Calculated properties

FeAsS (P21/c), (001) surface, 7.8 Å film by DFT-LDA (remark: doubtful) => surface energy 1.49 J/m²
Ga3Ta2, (100)-oriented slab, slab thickness ca. 10 Å, Miller indices {310} in the underlying cubic lattice, In substitution at the outermost Ga positions by DFT (PBE) => density of states within about 0.2 eV of the Fermi level 0.570 states/eV per atom
CdZn2Te3 (P3m1), neutral F interstitial, 24-atom cell by r2SCAN meta-GGA => largest shift of a host atom 0.612 Å
monoclinic NiRuSi2(001) surface (P21, #4), 13.7 Å thick layer by MACE-MPA-0+D3(BJ) (machine-learned potential) => surface energy 2.41 J/m²
monoclinic GeHfO8SiSn (Cm, #8) by DFT (PBE) (remark: doubtful) => hole mass (harmonic mean over directions) 7.050 m_e
trigonal Co2Ru(0001) surface (P-3m1, #164), 18.3 Å thick layer by DFT-LDA (remark: not the ground state) => work function 5.28 eV
monoclinic SSb2SeTe (P21/m, #11), two-dimensional (2D) nanosheet, thickness of 2 layers by DFT-LDA => computed smallest direct gap 0.467 eV
trigonal As2BaSrZn (P3m1, #156) by DFT (PBEsol) => lattice constant a 4.375 Å, lattice constant c 8.572 Å, density 5.144 g/cm³, mean distance to the nearest neighbour 2.861 Å, shortest distance between two atoms 2.539 Å